DFT results

Compound & Symmetry & Method & Remark & Highest Γ-point phonon frequency [cm^-1] \\
\hline
NbCoRuSi2 & I-4m2 & DFT (PBEsol) & without LO-TO splitting & 544 \\
Cs2HgSe4Si & I-4 & DFT (PBEsol) & without LO-TO splitting & 396 \\